double perovskite ZnSr2TeO6 (I4/m) was studied in r2SCAN, where its net spin moment equals 0.00 μB per atom. Within HSE06, Al4BaSe7 (Pc) is found to have a net spin moment of 0.00 μB per atom. Co2CaGeN (Cmcm) was studied in r2SCAN, where its net spin moment equals 0.00 μB per atom. ZnPd7 (Fm-3m) was studied in r2SCAN, where its net spin moment equals 0.00 μB per atom.